{"formula": "SrCa2Zn3", "sg": "P4/mmm, no. 123", "case": "(110) surface, t_film = 5.2 Å", "xc": "vdW-DF3-opt2", "workfunction [eV]": 3.15}
{"formula": "Nb3WMo2", "sg": "Cm, no. 8", "case": "(010) surface, t_film = 9.6 Å", "xc": "BEEF-vdW", "electronic density of states near the Fermi level (within about 0.2 eV) [states/eV per atom]": 1.093}
{"formula": "SnGe11", "sg": "R3", "case": "neutral Sn vacancy, 48-atom cell", "xc": "HSE03", "electronic density of states near the Fermi level (within about 0.4 eV) [states/eV per atom]": 0.144}
{"formula": "Mn2Fe3Al4", "sg": "P-3m1, no. 164", "case": "(10-10) surface, t_film = 7.1 Å", "xc": "PBEsol+DMFT", "long-time d-shell moment in the paramagnet (maximum over sites) [Bohr magnetons]": 3.608, "largest instantaneous d-shell magnetic moment [Bohr magnetons]": 3.727}
{"formula": "platinum monosulfide (PtS)", "sg": "P42/m, no. 84", "xc": "r2SCAN meta-GGA", "a [Å]": 6.450, "c [Å]": 6.616}
{"formula": "Pt3Ni5", "sg": "R3m, no. 160", "xc": "MEAM (force field)", "lowest Γ-point phonon frequency excluding acoustic modes (imaginary reported as negative) [1/cm]": 39.34}
{"formula": "Ga3BAs4", "sg": "P3m1, no. 156", "xc": "r2SCAN meta-GGA", "electronic density of states near the Fermi level (within about 0.4 eV) [states/eV per atom]": 0.023}
{"formula": "Ir5CoAl4", "case": "slab model of the (110) surface, film thickness ~8 Å", "xc": "HISS", "computed bandgap energy [eV]": 0.00}
{"formula": "Li2MgGeS4", "sg": "I-4", "case": "neutral S vacancy, 32-atom cell", "xc": "HSE06 hybrid DFT", "average outward breathing displacement of the defect's nearest neighbours [Å]": 0.069, "maximum host-atom displacement [Å]": 0.593}
{"formula": "Sc4InBiO", "sg": "P21/m, no. 11", "case": "neutral scandium vacancy (V_Sc) (site 2 of 3), simulation box of 28 atoms", "xc": "r2SCAN meta-GGA", "electronic density of states near the Fermi level (within about 0.4 eV) [states/eV per atom]": 0.708}
{"formula": "Na2TeF6", "sg": "P312, no. 149", "xc": "DFT (PBEsol)", "directionally averaged hole effective mass (harmonic mean) [m_0]": 3.148, "isotropic shear modulus μ (Hill approximation) [GPa]": 12.79, "Hill-averaged Young's modulus [GPa]": 33.06, "elastic constant C11 [GPa]": 53.51, "elastic constant C12 [GPa]": 26.38, "elastic constant C13 [GPa]": 17.31}
{"formula": "NiPS", "sg": "P21/c, no. 14", "xc": "DFT (PBEsol)", "remark": "without LO-TO splitting", "highest phonon wavenumber at q = 0 (without LO–TO splitting) [1/cm]": 421}
{"formula": "FePt4Ni4", "sg": "I4/mmm, no. 139", "xc": "DFT-LDA", "electronic density of states near the Fermi level (within about 0.2 eV) [states/eV per atom]": 1.093, "degree of spin polarisation around EF [%]": -21.31, "largest on-site spin moment [Bohr magnetons]": 2.872}
{"formula": "Ta2W", "sg": "P-3m1, no. 164", "case": "(0001) surface, t_film = 8.5 Å", "xc": "HISS", "electronic density of states near the Fermi level (within about 0.2 eV) [states/eV per atom]": 0.730}
{"formula": "Hf2PdSi2", "sg": "C2/m, no. 12", "xc": "DFT (PBEsol)", "electronic density of states near the Fermi level (within about 0.2 eV) [states/eV per atom]": 0.402}
{"formula": "Au12Ge", "sg": "Im-3, no. 204", "case": "(001) surface, t_film = 11.5 Å", "xc": "PET-OMat-S (machine-learned potential)", "E_surf [J m-2]": 0.70}
{"formula": "Sb6SSe3Te5", "sg": "P1", "case": "neutral Te interstitial, 30-atom cell", "xc": "TM", "computed largest eigenvalue gap in the neighborhood of the Fermi level [eV]": 0.347, "computed gap between the highest occupied and lowest unoccupied levels [eV]": 0.347}
{"formula": "FeRhCoGa", "sg": "F-43m, no. 216", "case": "(110) surface, t_film = 6.2 Å", "xc": "HSE06 hybrid DFT", "remark": "doubtful: it includes the strain energy of another functional's geometry", "E_surf [J m-2]": 2.04}
{"formula": "rhombohedral indium sesquioxide", "case": "(0001) surface, t_film = 4.9 Å", "xc": "HSE06 hybrid DFT", "computed lowest direct bandgap [eV]": 2.560, "measured": "bulk In2O3 (bixbyite, Ia-3): band gap 2.9 eV"}
{"formula": "RhCoPt2", "sg": "R-3m, no. 166", "case": "(11-20) surface, t_film = 9.4 Å", "xc": "DFT (PBEsol)", "E_surf [J m-2]": 2.47}
{"formula": "HfPd8Al2", "sg": "Immm, no. 71", "xc": "HSEsol", "electronic density of states near the Fermi level (within about 0.4 eV) [states/eV per atom]": 0.261}
{"formula": "Co5GeSi4", "sg": "P4/m", "case": "(101) surface, 9.7 Å film", "xc": "r2SCAN meta-GGA", "electronic density of states near the Fermi level (within about 0.2 eV) [states/eV per atom]": 0.656}
{"formula": "TiTaO4", "sg": "P21/c, no. 14", "xc": "r2SCAN meta-GGA", "largest on-site spin moment [Bohr magnetons]": 0.694, "electronic density of states near the Fermi level (within about 0.4 eV) [states/eV per atom]": 0.231, "degree of spin polarisation around EF [%]": 78.10}
{"formula": "AuCu4", "sg": "Immm, no. 71", "case": "(010) surface, t_film = 3.5 Å", "xc": "HSE06 hybrid DFT", "workfunction [eV]": 4.40}